Calculated properties

Q: What does LDA give for AlN with 33.3% cation-site Y doping in the layered-hexagonal (h-BN-type) phase, layers held planar (wz (0001) in-plane lattice, ε∥ = 0%, 1 SQS, Al32Y16N48) (remark: not checked against measurements)?
A: The relative energy with respect to the wurtzite film is 306.2 meV per formula unit.

Task: estimate the PBEsol result for GaN with 8.33% cation-site In doping in the layered-hexagonal (h-BN-type) phase, layers held planar (wz (0001) in-plane lattice, ε∥ = +3%, 1 SQS, Ga44In4N48) (remark: not checked against measurements).
Answer: relative energy with respect to the wurtzite film 407.5 meV per formula unit

Q: What does r²SCAN+rVV10 give for (Mg, Ti) co-doped layered hexagonal AlN with 16.7% Mg and 16.7% Ti on the cation sites, layers held flat (wz (0001) in-plane lattice, ε∥ = +2%, 1 SQS, Al32Mg8Ti8N48) (remark: not checked against measurements)?
A: The relative energy with respect to the wurtzite film is 123.5 meV per formula unit.

Q: What does HSE06 on r²SCAN+rVV10 geometries give for layered hexagonal (held flat) AlN with Zn on 16.7% of the cation sites and Ti on 16.7% of the cation sites (clamped to the wurtzite phase's (0001) plane at +3% biaxial strain, one quasi-random Al32Zn8Ti8N48 cell) (remark: not checked against measurements)?
A: The relative energy with respect to the wurtzite film is 148.3 meV per formula unit.

Task: estimate the LDA result for AlN with 6.25% cation-site Hf doping compensated by 2.08% cation-site vacancies in the layered-hexagonal (h-BN-type) phase, layers held planar (wz (0001) in-plane lattice, ε∥ = +1%, 1 SQS, Al44Hf3N48) (remark: not checked against measurements).
Answer: relative energy with respect to the wurtzite film 255.2 meV per formula unit

Task: estimate the LDA result for (Mg, Ti) co-doped layered hexagonal GaN with 8.33% Mg and 8.33% Ti on the cation sites, layers held flat (wz (0001) in-plane lattice, ε∥ = 0%, 1 SQS, Ga40Mg4Ti4N48) (remark: not checked against measurements).
Answer: relative energy with respect to the wurtzite film 450.7 meV per formula unit

Q: What does r2SCAN give for layered hexagonal (held flat) AlN with Mg on 16.7% of the cation sites and Zr on 16.7% of the cation sites (clamped to the wurtzite phase's (0001) plane at +2% biaxial strain, one quasi-random Al32Mg8Zr8N48 cell) (remark: not checked against measurements)?
A: The relative energy with respect to the wurtzite film is 148.2 meV per formula unit.

Task: estimate the r²SCAN+rVV10 result for (Mg, Hf) co-doped layered hexagonal GaN with 16.7% Mg and 16.7% Hf on the cation sites, layers held flat (wz (0001) in-plane lattice, ε∥ = -2%, 1 SQS, Ga32Mg8Hf8N48) (remark: not checked against measurements).
Answer: relative energy with respect to the wurtzite film 462.5 meV per formula unit